## intermediate in the aqueous cleavage of the Ti-N bond of Ti(OH)3-NH2 (a cluster model of the oxidised surface of a nitride of Ti) by HCl, 3 further explicit waters, etchant at 1 mol/L, its parts already together, a path on which the metal first binds the new group; at this point: with the bond whole and a new group other than water on the metal
B3LYP-D4/C-PCM results
Ti–N(leaving group) distance: 2.185 Å
interatomic distance between Ti and Cl in the new bond: 2.456 Å
angle between the newly bound group and the leaving group at the reaction center: 86 deg